Computed values

GeTiO4 (space group Cc, No. 9), -1% (100) biaxial strain | PBEsol+DMFT | largest lasting moment of a d shell in the paramagnet: 0.022 μB | largest instantaneous moment of a d shell: 1.202 μB